Computed values

Crystal  Case  Functional  Remark  Removal energy (at the easiest site found, with any ligands taken from the surface) [eV]
Au(100) + 8.9 F/nm² (adsorbed on the bare surface)  removal of one surface atom as AuF(g), 1.34 nm² cell  rev-vdW-DF2//r2SCAN+rVV10  not checked against measurements; a rebuilt layer, which a real surface needn't reach; an upper bound  2.78
SrO-terminated tetragonal SrTiO<sub>3</sub>(001), initially bare, with 7.4 O per nm² each replaced by 2 F  removal of one surface atom as SrF2(g), 1.21 nm² cell  HSE06//r2SCAN+rVV10  not checked against measurements; a rebuilt layer, which a real surface needn't reach; an upper bound  3.79
initially clean hexagonal La<sub>2</sub>O<sub>3</sub>(0001) slab in which 3.3 O nm⁻² have each been replaced by 2 F  removal of one surface atom as LaF3(g), 1.20 nm² cell  HSE06//r2SCAN+rVV10  not checked against measurements; a rebuilt layer, which a real surface needn't reach; an upper bound  6.68
Ir(100) + 20.4 O/nm² (adsorbed on the bare surface)  removal of one surface atom as Ir(g), 1.18 nm² cell  RPBE//r2SCAN+rVV10  not checked against measurements; a rebuilt layer, which a real surface needn't reach; an upper bound; r2SCAN+rVV10's magnetism here may be an artefact; this coverage is unstable against its neighbours, or a lower structure was missed  5.94
W(110) + 14.2 N/nm² (adsorbed on the bare surface)  removal of one surface atom as W(g), 0.85 nm² cell  rev-vdW-DF2//r2SCAN+rVV10  not checked against measurements; a rebuilt layer, which a real surface needn't reach; an upper bound  9.74
initially bare ZrN(100), after adsorbing 28.6 O per nm²  removal of one surface atom as NO(g), 0.84 nm² cell  rev-vdW-DF2//r2SCAN+rVV10  not checked against measurements; a rebuilt layer, which a real surface needn't reach; an upper bound; its electronic state is in doubt; the slab may be too thin  5.73
initially bare Si(100), with buckled dimers (p(2×2)), after adsorbing 8.5 I per nm²  removal of one surface atom as SiI3(g), 1.18 nm² cell  rev-vdW-DF2//r2SCAN+rVV10  not checked against measurements; a rebuilt layer, which a real surface needn't reach; an upper bound  1.44
m-WO<sub>3</sub>(001), initially bare, θ(HBr) = 5.5 nm⁻²  removal of one surface atom as H2O(g), 1.08 nm² cell  rev-vdW-DF2//r2SCAN+rVV10  not checked against measurements; an upper bound  1.02